Simulation summary

crystal & space group & case & functional & remark & surface energy [J/m2] \\
\hline
B$_{3}$InO$_{6}$ (010) surface & Ibam & - & r2SCAN & - & 0.55 \\
Ge$_{3}$Ti$_{3}$V$_{2}$ (10-11) surface & P6$_{3}$/mcm & - & PBEsol & - & 2.37 \\
AlNiZr (20-21) surface & P-62m & spin-paired calculation & r2SCAN & - & 2.11 \\
Hf3ZrO8 & P2 & (111) surface & r2SCAN & - & 1.46 \\
δ′-dititanium nitride (100) surface & - & - & r2SCAN & - & 2.04 \\
Cs$_{2}$HfO$_{12}$Te$_{3}$ (02-21) surface & R-3m & - & r2SCAN & may be polar & 1.19 \\
AsBaFZn (114) surface & P4/nmm & - & r2SCAN & - & 0.64 \\
Bi4Se3S3 & Pmc21 & (012) surface & r2SCAN+D4 & - & 0.36 \\
AlB$_{3}$Fe$_{10}$ (110) surface & Fm-3m & - & r2SCAN & - & 2.39 \\
S$_{3}$SeZn$_{4}$ (210) surface & P-43m & - & r2SCAN & - & 0.87 \\
Al$_{2}$CaF$_{9}$K (001) surface & C222$_{1}$ & - & r2SCAN & - & 0.58 \\
pyrochlore lanthanum hafnate (331) surface & - & - & r2SCAN & may be polar & 1.42 \\
CGe$_{2}$Ti$_{6}$ (10-11) surface & P-3m1 & - & r2SCAN & - & 1.84 \\
Co$_{3}$FeMn$_{4}$ (017) surface & Immm & - & r2SCAN & - & 2.40 \\
defect chalcopyrite zinc gallium telluride (110) surface & - & - & r2SCAN+rVV10 & may be polar & 0.56 \\
BeSe$_{4}$Zn$_{3}$ (211) surface & P-43m & - & r2SCAN & - & 0.66 \\
Ca$_{6}$ClF$_{2}$N$_{3}$ (0001) surface & P-3m1 & - & r2SCAN & may be polar & 1.60 \\
N$_{4}$ThY$_{3}$ (010) surface & Cmmm & - & r2SCAN & - & 1.15 \\
zinc-blende GeSi (100) surface & - & - & r2SCAN & may be polar & 1.33 \\
stannite Cu2HgSiTe4 & I-42m & (102) surface & r2SCAN+rVV10 & - & 0.48 \\
LaYN2 & P4/mmm & (110) surface & r2SCAN & - & 0.67 \\
Zn2Sn2Sb3N & C2 & (001) surface & r2SCAN & - & 0.37 \\
Fe$_{4}$Si$_{2}$Zr (120) surface & Pnnm & - & r2SCAN & - & 2.14 \\
Al$_{2}$CTa$_{3}$ (110) surface & P4$_{1}$32 & - & r2SCAN & - & 2.51 \\